Calculated properties

## VIr₂Co (space group P4/mmm, #123), niobium substitutional on vanadium (Nb_V), 1-in-8 replacement
MACE-MPA-0 (machine-learned potential) results
energy of substitution: 0.0 eV

## Ca₂Pd₆Sn (space group P3̄m1, #164)
hybrid DFT (HSE06) results
computed band gap E_g: 0.0 eV

## SrMgPd₅P₂ (space group P4/mmm, #123), neutral interstitial magnesium (Mgᵢ), 36-atom supercell
DFT-LDA results
electronic density of states near the Fermi level (within about 0.4 eV): 0.298 states/eV per atom

## CaIrP (space group P2₁3, #198)
PET-MAD-S 1.6 (machine-learned potential) results
compression modulus: 110 GPa

## SrNiCu2Ga4 (space group R-3m)
DFT (PBEsol) results
electronic density of states near the Fermi level (within about 0.4 eV): 0.367 states/eV per atom

## Pd₃Sn₂S₂ (space group I2₁3, #199), bismuth substitutional on tin (Bi_Sn), 1-in-8 replacement
DFT (r2SCAN) results
remark: doubtful: the cell may not be fully relaxed
energy of substitution: 0.2 eV

## Ti₅Nb₃C₂N₆ (space group Pm, #6), antimony substitutional on niobium (Sb_Nb) (next to 1 C and 5 N), 1-in-6 replacement
hybrid DFT (HSE06) results
electronic density of states near the Fermi level (within about 0.4 eV): 0.303 states/eV per atom

## VPtSe₄, phosphorus substitutional on selenium (P_Se) (site 3 of 4) in a sheet, P doping level: 6.25%
DFT-LDA results
computed energy gap between occupied and unoccupied states: 0.087 eV

## TiNbCN (space group I41md), Ta substituting for Nb, 1 in 8
DFT-LDA results
remark: doubtful: it includes the strain energy of another functional's geometry
energy of substitution: -0.3 eV

## Ga₂Al₄P₃As₃ (space group Pm, #6), neutral gallium-on-aluminum antisite (Ga_Al) (site 1 of 4), 24-atom supercell, referenced to the pure elements
DFT-LDA results
E_f: 0.4 eV

## Sr₂CaIn₂As₄(110) (space group C2/m, #12), d_slab = 8.1 Å
DFT (PBEsol) results
EA: 4.1 eV

## Ta2Nb2HfC5 (space group C2/m)
DFT (r2SCAN) results
lattice constant a: 5.523 Å
b: 3.186 Å
c lattice constant: 13.12 Å
crystallographic density D_x: 11.43 g/cm3
average nearest-neighbor distance: 2.239 Å
mean bond length at the Hf site for 6-fold coordination: 2.283 Å

## HfRuNiSi₂(100) (space group I4̄m2, #119), d_slab = 7.6 Å
r²SCAN+rVV10 results
remark: doubtful: it includes the strain energy of another functional's geometry
surface energy per unit area: 2.7 J/m2

## 4H-AgI, sheet, thickness of 4 layers
HISS results
valence band maximum below the vacuum level: 6.7 eV

## LaAuN(100) (space group P4/nmm, #129), d_slab = 5.5 Å
DFT (r2SCAN) results
average nearest-neighbor distance: 2.257 Å
film thickness measured between the outermost atomic centers: 3.457 Å
min. internuclear distance: 2.098 Å

## BaCuO₄ (space group P1̄, #2)
EV93 results
remark: doubtful
hole conductivity effective mass (directional harmonic mean): 2.920 m_e